| compound | space group | system | method | density of states within about 0.4 eV of the Fermi level [states/eV per atom] |
|---|---|---|---|---|
| famatinite-type Cu₃AsSe₄ | - | vanadium incorporated on the Cu sublattice (site 2 of 2), dopant: V, 16.7% | LDA (VWN) | 0.353 |
| TaMoS3Se | P3m1 | Sb substituting for Se (next to 3 Ta), 1 in 6 | r2SCAN+D3(BJ)-ATM | 0.346 |
| YbAl₂Ge₂ | No. 164 | - | r2SCAN-L | 0.105 |
| TaW₄Ge₂Si₈ | No. 139 | - | PBEsol | 0.192 |
| SiGeBi6O14 | C2 | - | HSE06 | 0.221 |
| Ca₂Mg₅As₃N₂ | No. 139 | - | HSE12s | 0.448 |
| SrRuCoAs2 | I-4m2 | neutral Ru-on-Co antisite, 25-atom cell | HSE06 | 0.276 |
| WPd₄ | No. 166 | Ag incorporated on the Pd sublattice (AgPd) (next to 12 Pd), 1/28 substitution | PBEsol | 1.050 |